DFT results

| formula | space group | case | method | result |
|---|---|---|---|---|
| NbAu2 | P6/mmm | +1% biaxial strain in the (0001) plane | r2SCAN | calculated band gap Eg 0.00 eV |
| CuAuBrI | P3m1 | - | GW (G₀W₀@HSE06) | calculated band gap Eg 1.38 eV |
| Ni2Fe3Y | P6/mmm | - | v2-sregTM | density of states N(E) averaged over approximately EF ± 0.2 eV 0.811 states/eV per atom; near-EF spin polarization -45.50 %; highest spin magnetic moment among all atomic sites 2.393 μB |
| Pb3Au2Hg2Sb4 | P-3m1 | on the lattice of Ca3Au2Hg2Sb4 | r2SCAN | calculated band gap Eg 0.00 eV |